{"formula": "Al on Ga's site near the interface of amorphous Al2O3 on amorphous InGaZnO4", "case": "0.4 Å into the amorphous InGaZnO4 from interface 1, at a site bonded to 4 O, Fermi level at the VBM of amorphous InGaZnO4, against fcc Al and α-Ga", "xc": "HISS", "remark": "one site in one model; a hybrid's energy for a metal is a doubtful reference; not checked against measurements", "defect formation energy E_f for q = 0 [eV]": -2.77}
{"formula": "Ga2O3 (amorphous)", "case": "Ga atom (bonded to 4 O at 1.81 to 1.86 Å), defect-free, melt-quenched sample 7", "xc": "HSE06 on r2SCAN geometries", "remark": "such values missed their lab check; a learned potential made the glass", "nuclear quadrupole coupling constant C_Q of ⁷¹Ga [MHz]": 17.3}
{"formula": "Q³ α-cristobalite SiO2(101) surface (4.9 SiOH nm⁻²)", "case": "band of the Hf-N stretch of N bonded to two C and Hf (mixed with the rock of CH3 bonded to C; one mode per cell) at the reacting site before the step O-Hf(NEtMe)(OH)2* + H2O → O-Hf(OH)3* + HNEtMe (earlier: Hf(NEtMe)4 binds at O-H and loses NEtMe as HNEtMe, then H2O replaces the grafted group's NEtMe with OH, releasing HNEtMe (twice)), 1.6 nm² surface cell", "xc": "DFT-PBEsol", "remark": "not checked against measurements; less sure, as it couples to atoms that were held; rough, from few k-points", "integrated IR absorption intensity per cell, summed over both in-plane polarisations [km/mol]": 14}
{"formula": "ordered Hf0.5Zr0.5O2", "sg": "Pc", "case": "N-for-O substitution (N_O), O position, neighbour shell 2 Hf + 2 Zr averaging 2.19 Å, spin moment 0 μB at q = +7, 1 μB at q = +6, metastable at q = +6", "xc": "HISS", "remark": "it has rearranged away from the named sites; one charge is never the lowest (negative U); an unsure charge correction; a lower structure may be missing; such values missed their lab check", "FWHM at 0 K of the luminescence from electron capture by a centre of charge +7 [eV]": 0.48}